Computed values

InAlP2 (#115), platinum replacing aluminum by DD-RSH-CAM => r_min(Pt–P), charge state q = -2 2.36 Å, off-center displacement of Pt (charge state -2) 0.01 Å